GaPbIO6 (No. 149) by GGA-PBEsol => cell volume per atom 13.9 Å³ per atom